{"compound": "cubic BN (F-43m) with Si on 3.12% of the N sites (2.7×10²¹ cm⁻³)", "system": "periodic array of neutral dopants, at the undoped r2SCAN lattice, site symmetry 3m, no spin-orbit coupling", "method": "DFT-r2SCAN", "remark": "not checked against measurements; another form is close in energy, and other methods may prefer it", "CBM weight on Si [%]": 4.1, "conduction band edge spin splitting (minority minus majority) [eV]": 0.043}